First-principles data

Formula  Space group  System  Method  Result
boron arsenide  F-43m, No. 216  -  r²SCAN  As Bader charge in its AsB_4 coordination unit -0.21 e; B Bader charge in its BAs_4 coordination unit 0.21 e
gallium arsenide  -  Mg$_{\mathrm{Ga}}$-v$_{\mathrm{As}}$ associate, charge -2, atom: As with 3 Ga at 2.42 to 2.43 Å and 1 Mg at 2.61 Å, 2.6 Å from the defect  r²SCAN  As Bader charge q (ground state) -0.91 e; change in As Bader charge relative to the perfect crystal -0.24 e
CuAu-I ordered InGaAs$_2$  -  Ag$_{\mathrm{Ga}}$ center, q = -2, mostly random alloy modeled by alternating In/Ga (001) layers  r²SCAN  q$_{Bader}$(As) averaged over 4 atoms 2.5 Å from the defect center -0.61 e; Bader charge on a single In atom at 4.1 Å from the defect centre 0.70 e; q$_{Bader}$(In) averaged over 7 atoms 4.2 Å from the defect center 0.69 e; q$_{Bader}$(Ga) averaged over 4 atoms 4.2 Å from the defect center 0.67 e